Computed values

elemental silicon (Si), pair made of a substitutional palladium atom and hydrogen in an interstitial position, overall spin moment 0 μB when the defect charge is +1, 1 μB when it is 0 by HSE06 → ΔQ (+1/0) 1.95 amu^½ Å, maximum displacement of any atom between the q = +1 and q = 0 geometries 0.33 Å